crystal & case & theory & remark & result \\
\hline
gaseous NiCl2(NCMe) & name: (acetonitrile)dichloronickel & binary-encounter-Bethe (BEB) theory on G0W0 levels//ωB97X-D3(BJ) & not checked against measurements & total ionisation cross section σ$_{ion}$ for 10 eV electrons 0.000437 Å²; total ionisation cross section σ$_{ion}$ for 12 eV electrons 0.654 Å²; total ionisation cross section σ$_{ion}$ for 15 eV electrons 2.50 Å²; total ionisation cross section σ$_{ion}$ for 20 eV electrons 5.68 Å²; total ionisation cross section σ$_{ion}$ for 30 eV electrons 10.5 Å²; total ionisation cross section σ$_{ion}$ for 50 eV electrons 14.8 Å² \\
gaseous SiMe3(NC4H8) & name: trimethyl(pyrrolidino)silane & binary-encounter-Bethe (BEB) theory on G0W0 levels//ωB97X-D3(BJ) & not checked against measurements & total ionisation cross section σ$_{ion}$ for 10 eV electrons 0.295 Å²; total ionisation cross section σ$_{ion}$ for 12 eV electrons 0.961 Å²; total ionisation cross section σ$_{ion}$ for 15 eV electrons 3.69 Å²; total ionisation cross section σ$_{ion}$ for 20 eV electrons 9.86 Å²; total ionisation cross section σ$_{ion}$ for 30 eV electrons 18.7 Å²; total ionisation cross section σ$_{ion}$ for 50 eV electrons 25.5 Å² \\
gaseous GaMe(CF3) & name: methyl(trifluoromethyl)gallium & binary-encounter-Bethe (BEB) theory on G0W0 levels//ωB97X-D3(BJ) & not checked against measurements & total ionisation cross section σ$_{ion}$ for 10 eV electrons 0.182 Å²; total ionisation cross section σ$_{ion}$ for 12 eV electrons 0.484 Å²; total ionisation cross section σ$_{ion}$ for 15 eV electrons 1.07 Å²; total ionisation cross section σ$_{ion}$ for 20 eV electrons 3.00 Å²; total ionisation cross section σ$_{ion}$ for 30 eV electrons 6.41 Å²; total ionisation cross section σ$_{ion}$ for 50 eV electrons 9.81 Å² \\
gaseous TiCpCl2 & name: dichloro(cyclopentadienyl)titanium & binary-encounter-Bethe (BEB) theory on Hartree-Fock orbitals with an ωB97M-V threshold & not checked against measurements & total ionisation cross section σ$_{ion}$ for 10 eV electrons 0.160 Å²; total ionisation cross section σ$_{ion}$ for 12 eV electrons 0.787 Å²; total ionisation cross section σ$_{ion}$ for 15 eV electrons 2.94 Å² \\